{"compound": "LiTmMnO₄", "space_group": "P4/nmm", "method": "PBE+U", "formation energy from the elements [eV per atom]": -2.62}
{"compound": "PtCd2", "space_group": "Fm-3m", "method": "PET-OMat-S (machine-learned potential)", "formation energy from the elements [eV per atom]": -0.23}
{"compound": "TiSi (titanium monosilicide)", "space_group": "Cmmm", "method": "PBEsol", "remark": "doubtful: it includes the strain energy of another functional's geometry", "formation energy from the elements [eV per atom]": -0.62, "lab value": "TiSi (Pnma): formation enthalpy = -39.2 kcal/mol (298 K)"}
{"compound": "Cr3MoO12", "space_group": "P4", "method": "r2SCAN", "remark": "doubtful: it includes the strain energy of another functional's geometry", "formation energy from the elements [eV per atom]": -1.62}